{"compound": "wurtzite GaN", "space_group": "P6_3mc", "system": "substitutional As on the N site complexed with substitutional As on the N site, charge +1, spin 1/2, about Cs symmetry, nucleus: Ga with 3 N at 1.92 Å and 1 As at 2.34 Å, 2.34 Å from the atom with the most spin, mean of 2 alike", "method": "r2SCAN on HSE06 geometries", "⁶⁹Ga quadrupole coupling constant [MHz]": 26.1, "net unpaired spin inside the atomic Voronoi polyhedron [electrons]": 0.066}